Simulation summary

La2In3Sn3 [Pmmm, No. 47]; r²SCAN; La 5d electron count per atom (filled states): 2.4; centre of gravity of the occupied La 5d states with respect to the Fermi energy: -2.47 eV; La 4f electron count per atom (filled states): 0.2; centre of gravity of the occupied La 4f states with respect to the Fermi energy: -1.12 eV; In 5s electron count per atom (filled states): 1.2; centre of gravity of the occupied In 5s states with respect to the Fermi energy: -5.07 eV
Co3OF5 [P-1]; r²SCAN+U; Co 3d electron count per atom (filled states): 7.0; centre of gravity of the occupied Co 3d states with respect to the top of the valence band: -3.07 eV; O 2p electron count per atom (filled states): 5.0; centre of gravity of the occupied O 2p states with respect to the top of the valence band: -2.81 eV; F 2p electron count per atom (filled states): 5.7; centre of gravity of the occupied F 2p states with respect to the top of the valence band: -4.55 eV
double perovskite Sr2EuRuO6; r²SCAN; Eu 5d electron count per atom (filled states): 1.3; centre of gravity of the occupied Eu 5d states with respect to the top of the valence band: -3.07 eV; Eu 4f electron count per atom (filled states): 6.2; centre of gravity of the occupied Eu 4f states with respect to the top of the valence band: -0.99 eV; Ru 4d electron count per atom (filled states): 5.5; centre of gravity of the occupied Ru 4d states with respect to the top of the valence band: -4.19 eV
YNbCo4B4 [P4/mmm, No. 123]; r²SCAN; Y 4d electron count per atom (filled states): 2.1; centre of gravity of the occupied Y 4d states with respect to the Fermi energy: -3.02 eV; Nb 4d electron count per atom (filled states): 4.0; centre of gravity of the occupied Nb 4d states with respect to the Fermi energy: -3.35 eV; Co 3d electron count per atom (filled states): 7.8; centre of gravity of the occupied Co 3d states with respect to the Fermi energy: -2.31 eV
Y2Pd4GaSn3 [P-4m2, No. 115]; r²SCAN; Y 4d electron count per atom (filled states): 1.9; centre of gravity of the occupied Y 4d states with respect to the Fermi energy: -2.11 eV; Pd 4d electron count per atom (filled states): 9.3; centre of gravity of the occupied Pd 4d states with respect to the Fermi energy: -3.51 eV; Ga 4s electron count per atom (filled states): 1.2; centre of gravity of the occupied Ga 4s states with respect to the Fermi energy: -6.67 eV
InSnBi2 [P4/mmm, No. 123]; r²SCAN+rVV10; In 5s electron count per atom (filled states): 1.5; centre of gravity of the occupied In 5s states with respect to the Fermi energy: -4.45 eV; In 5p electron count per atom (filled states): 1.6; Sn 5s electron count per atom (filled states): 1.8; centre of gravity of the occupied Sn 5s states with respect to the Fermi energy: -6.50 eV; Sn 5p electron count per atom (filled states): 2.3
K3Na3MnI8 [R-3m, No. 166]; r²SCAN+U+rVV10; K 3p electron count per atom (filled states): 6.0; centre of gravity of the occupied K 3p states with respect to the top of the valence band: -12.79 eV; Mn 3d electron count per atom (filled states): 5.2; centre of gravity of the occupied Mn 3d states with respect to the top of the valence band: -3.59 eV; I 5p electron count per atom (filled states): 5.7; centre of gravity of the occupied I 5p states with respect to the top of the valence band: -1.21 eV
Cu4SnSb [F-43m, No. 216]; r²SCAN; Sb 5s electron count per atom (filled states): 1.8; centre of gravity of the occupied Sb 5s states with respect to the Fermi energy: -9.16 eV; Sb 5p electron count per atom (filled states): 3.4; centre of gravity of the occupied Sb 5p states with respect to the Fermi energy: -4.44 eV
Pd3Hg [I4/mmm, No. 139]; r²SCAN; Pd 4d electron count per atom (filled states): 9.5; centre of gravity of the occupied Pd 4d states with respect to the Fermi energy: -2.23 eV; Hg 5d electron count per atom (filled states): 9.9; centre of gravity of the occupied Hg 5d states with respect to the Fermi energy: -7.39 eV
RhPdBi6 [C2/m, No. 12]; r²SCAN+rVV10; Rh 4d electron count per atom (filled states): 8.4; centre of gravity of the occupied Rh 4d states with respect to the Fermi energy: -2.70 eV; Pd 4d electron count per atom (filled states): 9.2; centre of gravity of the occupied Pd 4d states with respect to the Fermi energy: -3.74 eV; Bi 6s electron count per atom (filled states): 1.8; centre of gravity of the occupied Bi 6s states with respect to the Fermi energy: -11.09 eV
U2Ni12P7 [P-6, No. 174]; r²SCAN; U 6d electron count per atom (filled states): 3.1; U 5f electron count per atom (filled states): 3.0; centre of gravity of the occupied U 5f states with respect to the Fermi energy: -0.76 eV; Ni 3d electron count per atom (filled states): 8.8; centre of gravity of the occupied Ni 3d states with respect to the Fermi energy: -2.44 eV; P 3p electron count per atom (filled states): 3.7
Ca2Au3Zn5 [P-4m2, No. 115]; r²SCAN; Au 5d electron count per atom (filled states): 9.8; centre of gravity of the occupied Au 5d states with respect to the Fermi energy: -4.83 eV; Zn 3d electron count per atom (filled states): 10; centre of gravity of the occupied Zn 3d states with respect to the Fermi energy: -7.50 eV
Sc3CoIr2 [P-3m1, No. 164]; r²SCAN; Sc 3d electron count per atom (filled states): 1.9; centre of gravity of the occupied Sc 3d states with respect to the Fermi energy: -2.45 eV; Co 3d electron count per atom (filled states): 7.9; centre of gravity of the occupied Co 3d states with respect to the Fermi energy: -1.80 eV; Ir 5d electron count per atom (filled states): 8.1; centre of gravity of the occupied Ir 5d states with respect to the Fermi energy: -2.90 eV
SrLa3Co2Ti2O12 [C222, No. 21]; r²SCAN+U; Ti 3d electron count per atom (filled states): 1.9; centre of gravity of the occupied Ti 3d states with respect to the Fermi energy: -4.19 eV; O 2p electron count per atom (filled states): 5.0; centre of gravity of the occupied O 2p states with respect to the Fermi energy: -3.26 eV
Cs4Rb2BiAs [P-6m2, No. 187]; r²SCAN+rVV10; Cs 5p electron count per atom (filled states): 6.0; centre of gravity of the occupied Cs 5p states with respect to the top of the valence band: -10.06 eV; Rb 4p electron count per atom (filled states): 6.0; centre of gravity of the occupied Rb 4p states with respect to the top of the valence band: -12.39 eV; Bi 6s electron count per atom (filled states): 1.8; centre of gravity of the occupied Bi 6s states with respect to the top of the valence band: -8.96 eV
Rb4Mg2PbSn [Amm2]; r²SCAN; Rb 4p electron count per atom (filled states): 6.0; centre of gravity of the occupied Rb 4p states with respect to the top of the valence band: -12.58 eV; Pb 6s electron count per atom (filled states): 1.8; centre of gravity of the occupied Pb 6s states with respect to the top of the valence band: -7.91 eV; Pb 6p electron count per atom (filled states): 4.0; centre of gravity of the occupied Pb 6p states with respect to the top of the valence band: -0.79 eV